Calculated properties

YVO<sub>8</sub>Se<sub>2</sub> (Aem2), free carriers (electrons) by r²SCAN + spin-orbit coupling → Seebeck coefficient at 900 K (doping 1e+18 per cm³) -763 μV/K, Seebeck coefficient at 900 K (doping 1e+19 per cm³) -574 μV/K, Seebeck coefficient at 900 K (doping 1e+20 per cm³) -375 μV/K, Seebeck coefficient at 900 K (doping 1e+21 per cm³) -169 μV/K
Ba5As2O2 (Ima2), electrons by HSE06 + spin-orbit coupling → Seebeck coefficient at 900 K (doping 1e+18 per cm³) -554 μV/K, Seebeck coefficient at 900 K (doping 1e+19 per cm³) -361 μV/K, Seebeck coefficient at 900 K (doping 1e+20 per cm³) -196 μV/K, Seebeck coefficient at 900 K (doping 1e+21 per cm³) -79 μV/K
anti-Ruddlesden-Popper Ca<sub>4</sub>Sb<sub>2</sub>O (I4/mmm), free carriers (electrons) by r²SCAN + spin-orbit coupling → Seebeck coefficient at 900 K (doping 1e+18 per cm³) -501 μV/K, Seebeck coefficient at 900 K (doping 1e+19 per cm³) -309 μV/K, Seebeck coefficient at 900 K (doping 1e+20 per cm³) -142 μV/K
AgPdAuF6 (P42nm), electrons by r²SCAN + spin-orbit coupling (remark: The undoped crystal's own electrons and holes change the coefficient by 10 μV/K or more up to 10¹⁹ per cm³ at 600 K and up to 10²⁰ at 900 K, and the second set's often at heavier doping and lower temperature too. Those values hang on the gap, and on giving electrons and holes the same relaxation time. r2SCAN usually makes a gap too narrow. HSE06 gives these bands a gap of 1.04 eV) → Seebeck coefficient at 900 K (doping 1e+18 per cm³) -268 μV/K, Seebeck coefficient at 900 K (doping 1e+19 per cm³) -273 μV/K, Seebeck coefficient at 900 K (doping 1e+20 per cm³) -285 μV/K, Seebeck coefficient at 900 K (doping 1e+21 per cm³) -159 μV/K
alpha-La<sub>2</sub>S<sub>3</sub>, hole carriers by HSE06 + spin-orbit coupling → Seebeck coefficient at 900 K (doping 1e+18 per cm³) 736 μV/K, Seebeck coefficient at 900 K (doping 1e+19 per cm³) 538 μV/K, Seebeck coefficient at 900 K (doping 1e+20 per cm³) 342 μV/K, Seebeck coefficient at 900 K (doping 1e+21 per cm³) 156 μV/K
Ruddlesden-Popper Ti<sub>2</sub>Ca<sub>3</sub>O<sub>7</sub>, hole carriers by HSE06 + spin-orbit coupling (remark: The holes are so heavy that they may hop rather than move in bands, which the calculation assumes) → Seebeck coefficient at 900 K (doping 1e+18 per cm³) 881 μV/K, Seebeck coefficient at 900 K (doping 1e+19 per cm³) 683 μV/K, Seebeck coefficient at 900 K (doping 1e+20 per cm³) 485 μV/K, Seebeck coefficient at 900 K (doping 1e+21 per cm³) 286 μV/K
In<sub>2</sub>Te<sub>2</sub>S (I4<sub>1</sub>md), hole carriers by r²SCAN + spin-orbit coupling → Seebeck coefficient at 900 K (doping 1e+18 per cm³) 700 μV/K, Seebeck coefficient at 900 K (doping 1e+19 per cm³) 502 μV/K, Seebeck coefficient at 900 K (doping 1e+20 per cm³) 308 μV/K, Seebeck coefficient at 900 K (doping 1e+21 per cm³) 122 μV/K
Bi<sub>2</sub>YO<sub>4</sub>F (P4/mmm), hole carriers by r²SCAN + spin-orbit coupling → Seebeck coefficient at 900 K (doping 1e+18 per cm³) 788 μV/K, Seebeck coefficient at 900 K (doping 1e+19 per cm³) 590 μV/K, Seebeck coefficient at 900 K (doping 1e+20 per cm³) 392 μV/K, Seebeck coefficient at 900 K (doping 1e+21 per cm³) 195 μV/K